Calculated properties

PET-OMAD-S (machine-learned potential) gives Ta3Ga4 [Immm] a highest Γ-point phonon frequency of the simulation cell of 274.1 cm⁻¹.